{"compound": "CaNi", "space_group": "P63/mmc", "method": "r²SCAN+rVV10", "interband ε2 (0.5 eV)": 16, "interband ε2 (0.75 eV)": 36, "interband ε2 (1 eV)": 25, "interband ε2 (1.25 eV)": 13, "interband ε2 (1.5 eV)": 13, "interband ε2 (2 eV)": 10}
{"compound": "Ta14WMo", "space_group": "P4/mmm", "method": "DFT (r2SCAN)", "electrons per atom (filled shells, Ta 5d)": 4.0, "band centre from the Fermi level (filled shells, Ta 5d) [eV]": -1.78, "electrons per atom (filled shells, W 5d)": 5.0, "band centre from the Fermi level (filled shells, W 5d) [eV]": -1.97, "electrons per atom (filled shells, Mo 4d)": 5.3, "band centre from the Fermi level (filled shells, Mo 4d) [eV]": -1.92}
{"compound": "C₁₆H₁₄Br₂CuN₂O₄", "space_group": "C2/c", "method": "r²SCAN+rVV10", "magnetisation [T]": 0.029}
{"compound": "C1 Co1 Gd1", "space_group": "P4₂/mmc", "method": "DFT (r2SCAN)", "interband ε2 (3 eV)": 11, "interband ε2 (5 eV)": 5.4}
{"compound": "Al8 Au4 Si1 Sr1", "space_group": "P4mm", "method": "DFT (r2SCAN)", "states at the Fermi level [per eV per atom]": 0.27}
{"compound": "NaLiBa2Br6", "space_group": "P21/c", "method": "r²SCAN+rVV10", "hole mass (at 12° from a) [m_e]": 1.2, "hole mass (along b) [m_e]": 3.4, "hole mass (at 12° from the normal to the ab plane) [m_e]": 3.8}
{"compound": "Ca2Co2GeC", "space_group": "Immm", "method": "DFT (r2SCAN)", "field gradient Vzz (Ca) [×10²¹ V/m²]": 2.70, "field gradient's asymmetry (Ca)": 0.54, "quadrupole coupling size (Ca) [MHz]": 2.67, "highest NQR line (Ca) [MHz]": 0.554, "field gradient Vzz (Co) [×10²¹ V/m²]": -3.42, "field gradient's asymmetry (Co)": 0.67}
{"compound": "K3 O6 Rh1 Tl2", "space_group": "C2/m", "method": "r²SCAN shifted to the HSE06 gap", "calculated onset above band gap [eV]": 0.44, "onset of direct absorption at 10 per μm [eV]": 2.66, "direct absorption at 589 nm [per μm]": 0.11, "efficiency of an ideal solar cell 0.5 μm thick by direct absorption [%]": 14.1}
{"compound": "WMo3Te2Se6", "space_group": "P-6m2", "method": "r²SCAN+rVV10 shifted to the HSE06 gap", "calculated onset above band gap [eV]": 0.58, "onset of direct absorption at 10 per μm [eV]": 1.78, "direct absorption at 589 nm [per μm]": 24, "efficiency of an ideal solar cell 0.5 μm thick by direct absorption [%]": 17.2}
{"compound": "Ac1 Ca2 K1 Se4", "space_group": "P2/m", "method": "r²SCAN+rVV10", "distance to the next valence band [eV]": 0.03}
{"compound": "RbBaF6", "space_group": "Pm-3", "method": "r²SCAN shifted to the HSE06 gap", "refractive index at long wavelengths": 1.57, "electronic permittivity": 2.48, "refractive index at 589 nm": 1.61, "Abbe number": 23, "onset of direct absorption at 1 per μm [eV]": 4.45, "calculated onset above band gap [eV]": 0.04}
{"compound": "Co1 S3 Y1", "space_group": "Pnma", "method": "DFT (r2SCAN)", "electrons per atom (filled shells, Y 4d)": 1.8, "electrons per atom (filled shells, Co 3d)": 7.7, "band centre from the valence band top (filled shells, Co 3d) [eV]": -2.22, "electrons per atom (filled shells, S 3p)": 4.6, "band centre from the valence band top (filled shells, S 3p) [eV]": -3.95}
{"compound": "Bi7 La2 O14", "space_group": "P1", "method": "r²SCAN+rVV10", "elastic constant (C24) [GPa]": 1.7, "elastic constant (C25) [GPa]": 1.6, "elastic constant (C26) [GPa]": 0.8, "elastic constant (C34) [GPa]": 0.9, "elastic constant (C35) [GPa]": -1.7, "elastic constant (C36) [GPa]": 0.0}
{"compound": "α-Zr₅Si₄", "method": "DFT (r2SCAN)", "states at the Fermi level per eV per atom of its element (Zr 4d)": 0.78, "states at the Fermi level per eV per atom of its element (Si 3p)": 0.11}
{"compound": "Cr1 F2 S6", "space_group": "C2/m", "method": "r²SCAN+rVV10", "field gradient Vzz (Cr) [×10²¹ V/m²]": 8.72, "field gradient's asymmetry (Cr)": 0.81, "quadrupole coupling size (Cr) [MHz]": 31.6, "highest NQR line (Cr) [MHz]": 17.5, "field gradient Vzz (F) [×10²¹ V/m²]": 9.23, "field gradient's asymmetry (F)": 0.27}
{"compound": "Hf2MnGe2", "space_group": "C2/m", "method": "DFT (r2SCAN)", "nearest neighbours (Mn–Ge) [Å]": 2.39, "nearest neighbours (Hf–Ge) [Å]": 2.72}